DFT results

HSE06 hybrid DFT predicts that Cs₂MgPbSe₄ (I-42m) has a theoretical density of 4.888 g/cm3, a mean distance to the closest neighbouring atom of 2.874 Å, a cell parameter a of 8.780 Å, a unit cell dimension c of 7.169 Å and an average of the 2 shortest interatomic distances from the Se site of 2.642 Å.
r2SCAN meta-GGA predicts that Sr₄MgAsP₇ (Cm) has a theoretical density of 3.390 g/cm3, a mean distance to the closest neighbouring atom of 2.482 Å, a cell parameter a of 7.245 Å, a lattice parameter b of 12.34 Å, a unit cell dimension c of 7.847 Å and a lattice parameter β (conventional cell) of 111.4 degrees.
HSE06 hybrid DFT predicts that SrAgPO₄ (Cmcm) has a theoretical density of 4.838 g/cm3, a mean distance to the closest neighbouring atom of 1.800 Å, a cell parameter a of 5.879 Å, a lattice parameter b of 9.436 Å, a unit cell dimension c of 7.188 Å and an average distance between P and its 4 nearest neighbours of 1.545 Å.
r2SCAN meta-GGA gives LiS8 (C2) a theoretical density of 2.216 g/cm3, a mean distance to the closest neighbouring atom of 1.978 Å, a cell parameter a of 10.41 Å, a lattice parameter b of 7.444 Å, a unit cell dimension c of 6.270 Å and a lattice parameter β (conventional cell) of 125.7 degrees.
r2SCAN meta-GGA predicts that BaCaCu (P4/nmm) has a theoretical density of 3.947 g/cm3, a mean distance to the closest neighbouring atom of 3.186 Å, a cell parameter a of 3.817 Å, a unit cell dimension c of 13.92 Å and an average of the 12 shortest interatomic distances from the Cu site of 3.430 Å.
HSE06 hybrid DFT gives Mg₄Sb₂O (I4/mmm) a theoretical density of 4.417 g/cm3, a mean distance to the closest neighbouring atom of 2.386 Å, a cell parameter a of 4.321 Å, a unit cell dimension c of 14.37 Å and an average of the 9 shortest interatomic distances from the Sb site of 3.011 Å.
r2SCAN meta-GGA gives Ga₂Al₂PN₃ (Pmm2) a theoretical density of 4.304 g/cm3, a mean distance to the closest neighbouring atom of 1.973 Å, a cell parameter a of 3.307 Å, a lattice parameter b of 6.758 Å, a unit cell dimension c of 4.598 Å and an average of the 4 shortest interatomic distances from the N site of 1.963 Å.
r2SCAN meta-GGA gives AgYScAl (F-43m) a theoretical density of 5.062 g/cm3, a mean distance to the closest neighbouring atom of 3.059 Å, a cell parameter a of 7.065 Å and an average of the 8 shortest interatomic distances from the Ag site of 3.059 Å.
r2SCAN meta-GGA gives Sc3AgGa5 (P-62m) a theoretical density of 6.132 g/cm3, a mean distance to the closest neighbouring atom of 2.662 Å, a cell parameter a of 6.675 Å, a unit cell dimension c of 4.151 Å and an average of the 9 shortest interatomic distances from the Ag site of 2.735 Å.
r2SCAN meta-GGA predicts that Ga₂Al₂PBi₃ (P3m1) has a theoretical density of 6.125 g/cm3, a mean distance to the closest neighbouring atom of 2.600 Å, a cell parameter a of 4.322 Å, a unit cell dimension c of 14.27 Å and an average of the 4 shortest interatomic distances from the Bi site of 2.706 Å.
r2SCAN meta-GGA gives TiMo₂Cr (P4/mmm) a theoretical density of 8.302 g/cm3, a mean distance to the closest neighbouring atom of 2.640 Å, a cell parameter a of 3.056 Å, a unit cell dimension c of 6.249 Å and an average of the 13 shortest interatomic distances from the Mo site of 2.808 Å.
r2SCAN meta-GGA gives TaTiB₄ (P6/mmm) a theoretical density of 8.557 g/cm3, a mean distance to the closest neighbouring atom of 1.978 Å, a cell parameter a of 3.059 Å, a unit cell dimension c of 6.513 Å and an average of the 12 shortest interatomic distances from the Ta site of 2.432 Å.
r2SCAN meta-GGA predicts that Zn₂GeSiSb₂As₂ (C2) has a theoretical density of 5.206 g/cm3, a mean distance to the closest neighbouring atom of 2.476 Å, a cell parameter a of 8.288 Å, a lattice parameter b of 11.58 Å, a unit cell dimension c of 5.843 Å and a lattice parameter β (conventional cell) of 134.7 degrees.
r2SCAN meta-GGA predicts that Ca₂AuZn₆ (P-3m1) has a theoretical density of 6.722 g/cm3, a mean distance to the closest neighbouring atom of 2.695 Å, a cell parameter a of 5.608 Å, a unit cell dimension c of 6.073 Å and an average of the 6 shortest interatomic distances from the Au site of 2.691 Å.
r2SCAN meta-GGA predicts that La₂Pt₂SbAs (C2/m) has a theoretical density of 9.951 g/cm3, a mean distance to the closest neighbouring atom of 2.771 Å, a cell parameter a of 18.32 Å, a lattice parameter b of 4.458 Å, a unit cell dimension c of 7.801 Å and a lattice parameter β (conventional cell) of 115.1 degrees.
r2SCAN meta-GGA gives AgZnInSeS₂ (P1) a theoretical density of 5.007 g/cm3, a mean distance to the closest neighbouring atom of 2.414 Å, a cell parameter a of 7.052 Å, a lattice parameter b of 7.073 Å, a unit cell dimension c of 7.080 Å and an average distance between S and its 4 nearest neighbours of 2.456 Å.